orthorhombic Hg4 S1 Se3 (space group Amm2) (-4.5% uniaxial strain parallel to [010]) was studied in N12, where its lowest optical-branch frequency at the BZ center (negative for an imaginary mode) equals -32.84 cm-1.

Within r²SCAN, rhombohedral Al2 As1 In2 P3 (space group R3m) (+1% uniaxial strain parallel to [0001]) is found to have a lowest optical-branch frequency at the BZ center (negative for an imaginary mode) of 44.86 cm-1, a ⟨ε∞⟩ of 8.756 and a direction-averaged n(0) of 2.959.

rhombohedral Al2 As1 In3 Sb4 (space group R3m) (at 2 GPa) was studied in DFT-LDA, where its lowest optical-branch frequency at the BZ center (negative for an imaginary mode) equals 26.39 cm-1.

tetragonal Nd2 P1 Sb1 (space group P4/mmm) was studied in MACE-MPA-0 (machine-learned potential) (remark: not the ground state), where its lowest optical-branch frequency at the BZ center (negative for an imaginary mode) equals 55.08 cm-1.

Within r²SCAN+rVV10, MgSnZn2O4 (space group Pmm2) is found to have a lowest optical-branch frequency at the BZ center (negative for an imaginary mode) of 83.09 cm-1.

Within GGA-PBEsol, hexagonal Te1 Zn1 (space group P63mc) is found to have a lowest optical-branch frequency at the BZ center (negative for an imaginary mode) of 25.95 cm-1.

Within Stillinger-Weber (force field), monoclinic Cd2 Hg2 S5 Zn1 (space group Cm) is found to have a lowest optical-branch frequency at the BZ center (negative for an imaginary mode) of 59.91 cm-1.

Within r²SCAN+D3(BJ)-ATM, rhombohedral perovskite BiAlO3 (biaxially strained by +2.4% in the (11-20) plane) is found to have a lowest optical-branch frequency at the BZ center (negative for an imaginary mode) of 62.03 cm-1, a ⟨ε∞⟩ of 5.275 and a direction-averaged n(0) of 2.297.

2H-ZnS (+4.5% shear deformation between [1-100] and [0001]) was studied in HISS, where its lowest optical-branch frequency at the BZ center (negative for an imaginary mode) equals 75.85 cm-1.

Within r²SCAN+D3(BJ), monoclinic S2 Se4 Sn3 (space group Cm) (biaxially strained by +0.5% in the (001) plane) is found to have a lowest optical-branch frequency at the BZ center (negative for an imaginary mode) of 53.83 cm-1.

In7Sn2 (space group P-31m) (+0.8% biaxial strain in the (11-20) plane) was studied in r²SCAN, where its lowest optical-branch frequency at the BZ center (negative for an imaginary mode) equals 27.70 cm-1.

rhombohedral Co3 Ga1 Sc2 (space group R-3m) (uniaxially strained by +1% along [1-100], zero transverse strain) was studied in HSE, where its lowest optical-branch frequency at the BZ center (negative for an imaginary mode) equals 89.78 cm-1.